Simulation summary

Nb3V2O8 in P-1
functional: HSE06
calculated least direct gap: 0.48 eV

CuAu-type CuInS2
functional: HSE06
calculated least direct gap: 1.13 eV
experiment: CuInS2 (chalcopyrite, I-42d): band gap = 1.5 eV

MoB2O6 in P1
functional: r2SCAN
calculated least direct gap: 3.08 eV

Pb2MnSi2O7Br in P4bm
functional: HSE06
calculated least direct gap: 3.90 eV
density: 6.01 g/cm³
energy above competing phases: 44 meV/atom

InZr2SiN5 in Pbcn
functional: r2SCAN
calculated least direct gap: 2.55 eV

Zn3TeO6 in R3
functional: r2SCANh
calculated least direct gap: 3.12 eV
density: 6.55 g/cm³
energy above competing phases: 30 meV/atom

ordered K0.5Li0.5MgSb in P-3m1
functional: HSEsol
calculated least direct gap: 2.09 eV
calculated band gap with spin-orbit coupling: 1.50 eV
density: 3.41 g/cm³
energy above competing phases: 57 meV/atom

TaV2In in Cmmm
functional: r2SCAN
calculated least direct gap: 0.46 eV

Cs3MgInSn3 in P21/m
functional: HSE06
calculated least direct gap: 1.09 eV
calculated band gap with spin-orbit coupling: 0.78 eV

FeScGaIrO6 in P3m1
functional: r2SCAN
calculated least direct gap: 0.29 eV

AgSbTeSe in P3m1
functional: HSE06
calculated least direct gap: 1.20 eV

In2SbTe2 in C2/m
functional: r2SCAN+rVV10
calculated least direct gap: 0.79 eV